[HSE06 on r2SCAN geometries] Si (Fd-3m), Ta interstitial at the Lomer dislocation, Burgers vector 1/2⟨110⟩, line along ⟨110⟩, glide plane (001), core structure: 5/7 ring, one defect per 15.4 Å of line (remark: the same calculation in r2SCAN missed its lab check; the crystal between the cell's cores is strongly sheared): segregation energy to the dislocation with EF at VBM + 0.23 eV, sign chosen so that positive means attraction = 0.94 eV, segregation energy to the dislocation with EF at VBM + 0.93 eV, sign chosen so that positive means attraction = 1.82 eV